Within DFT-PBEsol, the band of the O-H stretch of weakly hydrogen-bonded OH bonded to Si (2 modes per cell) at the reacting site after the step Ta-O-H* + HfCl4 → Ta-O-HfCl3* + HCl (earlier: TaCl5 binds at O-H and loses Cl as HCl, then H2O replaces the grafted group's Cl with OH, releasing HCl (four times)) on α-cristobalite SiO$_2$(101) slab bearing 4.9 single silanols (≡Si-OH) per square nanometer of surface (1.6 nm² supercell) (remark: such values missed their lab check in r2SCAN+rVV10; the product may have lower forms) is found to have an intensity-weighted mean harmonic frequency of 3537 cm^-1.